At the HSE06 hybrid DFT level, the (001) facet of Ag2S (P212121) (10.6 Å film) shows a theoretical energy band gap of 0.86 eV. As measured, bulk Ag2S (P21/c) has a band gap of 1.1 eV (approximate value).

At the HSE06 hybrid DFT level, the (100) surface of Rb2NiCl5 (I4mm) (14.1 Å film) shows a theoretical energy band gap of 1.78 eV.

At the r2SCAN meta-GGA level, a thin film exposing the (110) face of Ni2AgSi (about 8 Å thick (on the ordered crystal's own axes), with Zn for the outermost Ag) shows a theoretical energy band gap of 0.00 eV.

At the HISS level, the (110) surface of Cd2SSe (I41/amd) (3.9 Å film) shows a theoretical energy band gap of 2.18 eV.